N substituting for Si near the interface between SiO2 and Si(001), 8.9 Å into the Si from interface 1, at a site bonded to 4 Si by HISS (remark: one site in one model; shallow levels aren't counted) => stable charge state at the Si VBM 1 e, equilibrium defect charge for the Fermi level at EC of Si -1 e
V_Si near the interface of HfO2 over SiO2 on Si(110), 2.7 Å into the Si from interface 4, the lower (110) face of Si against SiO2, at a site bonded to 4 Si by DFT-HSE06 (remark: one site in one model; shallow levels aren't counted; a nearby site is lower; a lower state of another sort isn't counted) => stable charge state at the Si VBM 1 e, equilibrium defect charge for the Fermi level at EC of Si -2 e